Computed values

Ag2MgSiO4 (I-4), at 4 GPa | optB88-vdW | mean electron mass: 0.38 electron masses
SrNiPt3S5O3 (Cm) | PBEsol | net moment: 0.1 μB per atom